Computed values

Formula & System & Method & Remark & Lowest principal value of the elastic dipole (positive if it expands the crystal) (charge -3, Fermi level at the valence band top) [eV] & Middle principal value of the elastic dipole (positive if it expands the crystal) (charge -3, Fermi level at the valence band top) [eV] & Highest principal value of the elastic dipole (positive if it expands the crystal) (charge -3, Fermi level at the valence band top) [eV] \\
\hline
zircon-type ZrSiO$_4$ & F-for-O substitution paired with a missing Zr atom, lowest formation energy configuration for each q & r²SCAN & not checked against measurements & 9.3 & 11.6 & 21.4 \\